Calculated properties

With r²SCAN+rVV10, we obtain for C20H14F4I2N2O4 (P-1) a bulk modulus B0 of 12 GPa.
With r²SCAN+rVV10, we obtain for Au1 Bi2 Pt1 (P-3m1) a bulk modulus B0 of 100 GPa.
Calculations on SrZrSi2O7 (C2) with r²SCAN yield a bulk modulus B0 of 141 GPa.
With r²SCAN+rVV10, we obtain for Cr3 Nb5 Se20 (Pm) a bulk modulus B0 of 40 GPa.
With r²SCAN, we obtain for Ca3 Ga2 Mg1 (P4/mmm) a bulk modulus B0 of 35 GPa.
Calculations on vacancy-ordered double perovskite Rb2PdBr6 (Fm-3m) with r²SCAN+rVV10 yield a bulk modulus B0 of 19 GPa.
Calculations on ScNiSi (Pnma) with r²SCAN yield a bulk modulus B0 of 142 GPa.
Calculations on Hf3TiRu2 (P4/mmm) with r²SCAN yield a bulk modulus B0 of 156 GPa.